PET-MAD-S 1.6 (machine-learned potential) run on Ge3 Sr1 Zn6 Zr1 (#174) finished: lowest optical phonon frequency at Γ (imaginary shown as negative) = 62.32 cm⁻¹
LDA run on As2 O1 Te2 (#160) (remark: doubtful: it includes the strain energy of another functional's geometry) finished: formation energy = -0.2 eV per atom